Computed values

At the r²SCAN on r²SCAN+rVV10 geometries level, Te-doped 2H-MoSe2 (P63/mmc) with 1% of Se sites substituted (3.2×10²⁰ cm⁻³) (bulk layered material, ordered neutral dopants, lattice constants fixed at pristine r2SCAN+rVV10 values, SOC neglected) (remark: not checked against measurements) shows a band velocity relative to the undoped band's (corrected for the array's band folding, conduction band, at the level that one electron per dopant would reach) of 1.01, a spectral weight kept by the unfolded band (conduction band, at the level that one electron per dopant would reach) of 99 %, a share of the band on Te (conduction band, at the level that one electron per dopant would reach) of 0.5 % and a share of the band on the replaced atom before doping (conduction band, at the level that one electron per dopant would reach) of 0.2 %.
According to LAK on r²SCAN geometries, GaP (F-43m) with Sn on 3.12% of the Ga sites (7.7×10²⁰ cm⁻³) (periodic array of neutral dopants, at the undoped r2SCAN lattice, no spin-orbit coupling) (remark: not checked against measurements) has a band velocity relative to the undoped band's (corrected for the array's band folding, at the Fermi surface) of 0.95, a spectral weight kept by the unfolded band (at the Fermi surface) of 85 %, a share of the band on Sn (at the Fermi surface) of 9.4 % and a share of the band on the replaced atom before doping (at the Fermi surface) of 1.9 %.
According to LAK on r²SCAN+rVV10 geometries, Te-doped 2H-WS2 (P63/mmc) with 1% of S sites substituted (3.7×10²⁰ cm⁻³) (bulk layered material, ordered neutral dopants, lattice constants fixed at pristine r2SCAN+rVV10 values, SOC neglected) (remark: not checked against measurements) has a band velocity relative to the undoped band's (corrected for the array's band folding, conduction band, at the level that one electron per dopant would reach) of 1.01, a spectral weight kept by the unfolded band (conduction band, at the level that one electron per dopant would reach) of 99 %, a share of the band on Te (conduction band, at the level that one electron per dopant would reach) of 0.8 % and a share of the band on the replaced atom before doping (conduction band, at the level that one electron per dopant would reach) of 0.3 %.
According to r2SCAN, Al-substituted ZnTe (F-43m, 1.56% Al occupancy on the Zn site, 2.8×10²⁰ cm⁻³) (periodically arranged neutral impurities, cell dimensions from r2SCAN+rVV10 for the undoped crystal, no spin-orbit interaction) (remark: not checked against measurements) has a band velocity relative to the undoped band's (corrected for the array's band folding, at the Fermi surface) of 0.99, a spectral weight kept by the unfolded band (at the Fermi surface) of 97 %, a share of the band on Al (at the Fermi surface) of 3.3 % and a share of the band on the replaced atom before doping (at the Fermi surface) of 0.8 %.
According to LAK on r²SCAN geometries, Ge (Fd-3m) with V on 0.781% of the Ge sites (3.4×10²⁰ cm⁻³) (periodic array of neutral dopants, at the undoped r2SCAN lattice, no spin-orbit coupling, conduction band edge taken at L) (remark: not checked against measurements) has a band velocity relative to the undoped band's (corrected for the array's band folding, at the Fermi surface) of 0.87, a spectral weight kept by the unfolded band (at the Fermi surface) of 91 %, a share of the band on V (at the Fermi surface) of 6.2 % and a share of the band on the replaced atom before doping (at the Fermi surface) of 0.8 %.
At the TASK on r²SCAN geometries level, BAs (space group F-43m) doped with Sn to 2.3×10²¹ cm⁻³ (6.25% substitution of B) (non-SOC calculation, ordered array of neutral impurities, host at its undoped r2SCAN lattice constants) (remark: not checked against measurements) shows a band velocity relative to the undoped band's (corrected for the array's band folding, at the Fermi surface) of 0.99, a spectral weight kept by the unfolded band (at the Fermi surface) of 83 %, a share of the band on Sn (at the Fermi surface) of 9.8 % and a share of the band on the replaced atom before doping (at the Fermi surface) of 2.8 %.
According to HSE06 on r²SCAN geometries, V-substituted SiGe (F-43m, 3.12% V occupancy on the Ge site, 7.3×10²⁰ cm⁻³) (ordered alloy, periodic dopants in charge state q = 0, undoped lattice parameters from r2SCAN, w/o SOC) (remark: not checked against measurements) has a band velocity relative to the undoped band's (corrected for the array's band folding, at the Fermi surface) of 0.80, a spectral weight kept by the unfolded band (at the Fermi surface) of 81 %, a share of the band on V (at the Fermi surface) of 11 % and a share of the band on the replaced atom before doping (at the Fermi surface) of 1.9 %.
According to LAK on r²SCAN geometries, GaN (space group P63mc) with 1.39% In occupancy of the Ga sites (6.1×10²⁰ In atoms per cm³) (non-SOC calculation, ordered array of neutral impurities, host at its undoped r2SCAN lattice constants) (remark: not checked against measurements) has a band velocity relative to the undoped band's (corrected for the array's band folding, conduction band, at the level that one electron per dopant would reach) of 0.99, a spectral weight kept by the unfolded band (conduction band, at the level that one electron per dopant would reach) of 99 %, a share of the band on In (conduction band, at the level that one electron per dopant would reach) of 1.7 % and a share of the band on the replaced atom before doping (conduction band, at the level that one electron per dopant would reach) of 0.5 %.
At the TASK on r²SCAN geometries level, Al-substituted GaP (F-43m, 3.12% Al occupancy on the Ga site, 7.7×10²⁰ cm⁻³) (non-SOC calculation, ordered array of neutral impurities, host at its undoped r2SCAN lattice constants) (remark: not checked against measurements) shows a band velocity relative to the undoped band's (corrected for the array's band folding, conduction band, at the level that one electron per dopant would reach) of 0.99, a spectral weight kept by the unfolded band (conduction band, at the level that one electron per dopant would reach) of 98 %, a share of the band on Al (conduction band, at the level that one electron per dopant would reach) of 1.0 % and a share of the band on the replaced atom before doping (conduction band, at the level that one electron per dopant would reach) of 1.9 %.
At the HSE06 on r²SCAN geometries level, B-substituted InP (F-43m, 3.12% B occupancy on the In site, 6.1×10²⁰ cm⁻³) (periodically arranged neutral impurities, cell dimensions from r2SCAN+rVV10 for the undoped crystal, no spin-orbit interaction) (remark: not checked against measurements) shows a band velocity relative to the undoped band's (corrected for the array's band folding, conduction band, at the level that one electron per dopant would reach) of 0.91, a spectral weight kept by the unfolded band (conduction band, at the level that one electron per dopant would reach) of 89 %, a share of the band on B (conduction band, at the level that one electron per dopant would reach) of 2.2 % and a share of the band on the replaced atom before doping (conduction band, at the level that one electron per dopant would reach) of 1.8 %.
According to LAK on r²SCAN geometries, Sc-substituted InGaZnO4 (R3m, 11.1% of the Zn sublattice, 1.4×10²¹ cm⁻³) (layered Ga/Zn ordering, periodically repeated neutral impurities, r2SCAN lattice of the pure host crystal, spin-orbit coupling not included) (remark: not checked against measurements) has a band velocity relative to the undoped band's (corrected for the array's band folding, at the Fermi surface) of 0.99, a spectral weight kept by the unfolded band (at the Fermi surface) of 99 %, a share of the band on Sc (at the Fermi surface) of 0.7 % and a share of the band on the replaced atom before doping (at the Fermi surface) of 0.9 %.
At the TASK on r²SCAN geometries level, In2O3 (Ia-3) with Se on 6.25% of the In sites (1.9×10²¹ cm⁻³) (periodic array of neutral dopants, site beside 6 O, at the undoped r2SCAN lattice, site symmetry 1, no spin-orbit coupling) (remark: not checked against measurements; another form is close in energy, and other methods may prefer it) shows a band velocity relative to the undoped band's (corrected for the array's band folding, at the Fermi surface) of 0.87, a spectral weight kept by the unfolded band (at the Fermi surface) of 83 %, a share of the band on Se (at the Fermi surface) of 4.2 % and a share of the band on the replaced atom before doping (at the Fermi surface) of 3.3 %.
At the LAK on r²SCAN geometries level, Al_Cd-doped wurtzite CdS (P63mc, 1.39% of Cd sites, 2.8×10²⁰ cm⁻³) (periodically arranged neutral impurities, cell dimensions from r2SCAN+rVV10 for the undoped crystal, no spin-orbit interaction) (remark: not checked against measurements) shows a band velocity relative to the undoped band's (corrected for the array's band folding, at the Fermi surface) of 1, a spectral weight kept by the unfolded band (at the Fermi surface) of 98 %, a share of the band on Al (at the Fermi surface) of 0.5 % and a share of the band on the replaced atom before doping (at the Fermi surface) of 0.7 %.
At the TASK on r²SCAN geometries level, InGaZnO4 (R3m) with B on 11.1% of the In sites (1.4×10²¹ cm⁻³) (crystal with Ga and Zn in separate layers, periodic array of neutral dopants, at the undoped r2SCAN lattice, site symmetry m, no spin-orbit coupling) (remark: not checked against measurements; another form is close in energy, and other methods may prefer it) shows a band velocity relative to the undoped band's (corrected for the array's band folding, conduction band, at the level that one electron per dopant would reach) of 0.95, a spectral weight kept by the unfolded band (conduction band, at the level that one electron per dopant would reach) of 89 %, a share of the band on B (conduction band, at the level that one electron per dopant would reach) of 0.6 % and a share of the band on the replaced atom before doping (conduction band, at the level that one electron per dopant would reach) of 2.8 %.
According to HSE06 on r²SCAN geometries, rutile GeO2 (P42/mnm) with Sb on 4.17% of the Ge sites (1.5×10²¹ cm⁻³) (periodic array of neutral dopants, at the undoped r2SCAN lattice, no spin-orbit coupling) (remark: not checked against measurements) has a band velocity relative to the undoped band's (corrected for the array's band folding, at the Fermi surface) of 1.06, a spectral weight kept by the unfolded band (at the Fermi surface) of 90 %, a share of the band on Sb (at the Fermi surface) of 9.6 % and a share of the band on the replaced atom before doping (at the Fermi surface) of 2.4 %.